Calculated properties

1. 1T-HfS2 (P-3m1), H on S's site, with the pure elements as reservoirs: HSE06 hybrid DFT (remark: not checked against measurements) defect formation energy with E<sub>F</sub> halfway between the VBM and CBM 1.97 eV, thermodynamically stable charge state at E<sub>F</sub> = E<sub>VBM</sub> + E<sub>g</sub>/2 1 e, charge-state +1 formation energy (E<sub>F</sub> at the VB maximum) 1.06 eV, charge-state 0 formation energy (E<sub>F</sub> at the VB maximum) 2.78 eV
2. zircon-type hafnium silicate, Zr<sub>Hf</sub>, with the pure elements as reservoirs: r2SCAN with HSE06 band edges (remark: not checked against measurements) defect formation energy with E<sub>F</sub> halfway between the VBM and CBM 0.17 eV, thermodynamically stable charge state at E<sub>F</sub> = E<sub>VBM</sub> + E<sub>g</sub>/2 0.00 e
3. zinc-blende CdS (F-43m), Mg on Cd's site, with the pure elements as reservoirs: HSE06 hybrid DFT (remark: not checked against measurements) defect formation energy with E<sub>F</sub> halfway between the VBM and CBM -1.58 eV, thermodynamically stable charge state at E<sub>F</sub> = E<sub>VBM</sub> + E<sub>g</sub>/2 0.00 e, charge-state 0 formation energy (E<sub>F</sub> at the VB maximum) -1.58 eV
4. diamond cubic Si (Fd-3m), interstitial B, with the pure elements as reservoirs: r2SCAN with HSE06 band edges (remark: a lower state may be missing; the guest may have taken a host atom's site; not checked against measurements) defect formation energy with E<sub>F</sub> halfway between the VBM and CBM 3.48 eV, thermodynamically stable charge state at E<sub>F</sub> = E<sub>VBM</sub> + E<sub>g</sub>/2 1 e
5. ZnInGaO<sub>4</sub> (indium gallium zinc oxide) (R3m), Ta<sub>In</sub>, with the pure elements as reservoirs: HSE06 hybrid DFT (remark: a hybrid suits this metal reservoir poorly; not checked against measurements) defect formation energy with E<sub>F</sub> halfway between the VBM and CBM -5.21 eV, thermodynamically stable charge state at E<sub>F</sub> = E<sub>VBM</sub> + E<sub>g</sub>/2 2 e, charge-state +2 formation energy (E<sub>F</sub> at the VB maximum) -8.25 eV
6. CuAu-ordered Ga<sub>0.5</sub>Al<sub>0.5</sub>As (P-4m2), N<sub>i</sub>, an ordered alloy, with the pure elements as reservoirs: HSE06 hybrid DFT (remark: a lower state may be missing; not checked against measurements) defect formation energy with E<sub>F</sub> halfway between the VBM and CBM 2.03 eV, thermodynamically stable charge state at E<sub>F</sub> = E<sub>VBM</sub> + E<sub>g</sub>/2 0.00 e, charge-state +1 formation energy (E<sub>F</sub> at the VB maximum) 1.97 eV, charge-state 0 formation energy (E<sub>F</sub> at the VB maximum) 2.03 eV, charge-state -1 formation energy (E<sub>F</sub> at the VB maximum) 2.99 eV
7. tetragonal lead titanate, Si<sub>i</sub>, with the pure elements as reservoirs: r2SCAN with HSE06 band edges (remark: a lower state may be missing; an unsure finite-size correction; not checked against measurements) defect formation energy with E<sub>F</sub> halfway between the VBM and CBM -1.00 eV, thermodynamically stable charge state at E<sub>F</sub> = E<sub>VBM</sub> + E<sub>g</sub>/2 4 e
8. α-calcium fluoride, Mg<sub>i</sub>, with the pure elements as reservoirs: rev-vdW-DF2 with HSE06 band edges (remark: a lower state may be missing; not checked against measurements) defect formation energy with E<sub>F</sub> halfway between the VBM and CBM -0.87 eV, thermodynamically stable charge state at E<sub>F</sub> = E<sub>VBM</sub> + E<sub>g</sub>/2 2 e